First-principles data

O4 Ti1 V1 (100) in No. 65, 9.7 Å film
functional: PBEsol
surface energy: 0.73 J m⁻²

Hf3ZrO8 in P1
functional: r²SCAN+D3(BJ)-ATM
conduction-band effective mass: 1.96 mₑ

ZrTiGe2Si2 in C2
functional: PBE
near-Fermi-level density of states (DOS, window half-width ≈ 0.2 eV): 0.349 states/eV per atom

Pt1 Se1 Te1 in No. 156, Sb at the Pt position (Sb_Pt), 11.1% Sb
functional: PBEsol
near-Fermi-level density of states (DOS, window half-width ≈ 0.4 eV): 0.349 states/eV per atom

Al1 As1 Ge1 Se1 (110) in No. 123, 8.2 Å film
functional: optB88-vdW
theoretical VBM–CBM gap: 0.00 eV

Mo1 N2 Zr1 in No. 187
functional: PET-OMat-S (machine-learned potential)
incompressibility: 276 GPa

ordered Ba₀.₅Sr₀.₅F₂ in No. 31
functional: PBE
unit-cell edge length a: 4.018 Å
b-axis lattice constant: 6.631 Å
lattice constant c: 7.761 Å
crystal density: 4.833 g cm⁻³
avg. NN distance rNN: 2.533 Å
minimum interatomic distance: 2.460 Å

Sc₅Cl₈ (pentascandium octachloride) in No. 12, freestanding sheet, 1 layer
functional: PBE+D3(BJ)
remark: doubtful
near-Fermi-level density of states (DOS, window half-width ≈ 0.2 eV): 0.424 states/eV per atom

Al1 Ga3 Ge4 Sr4 in No. 187
functional: PBEsol
near-Fermi-level density of states (DOS, window half-width ≈ 0.4 eV): 0.402 states/eV per atom
highest Gamma-point phonon wavenumber of the calculated cell: 346.6 cm^-1

HfTa3 in Cmmm, (010) surface, 4.7 Å film
functional: PBEsol
near-Fermi-level density of states (DOS, window half-width ≈ 0.2 eV): 1.772 states/eV per atom

Al2 Ni1 Pt1 in No. 139, Au at the Pt position (Au_Pt), 1 in 8
functional: LDA
remark: doubtful: it includes the strain energy of another functional's geometry
substitution energy E_sub: 1.44 eV

Sr3Ir2O7 in Ccce, neutral H interstitial, 48-atom cell
functional: r2SCAN
maximum displacement of a host atom from its unrelaxed position: 0.597 Å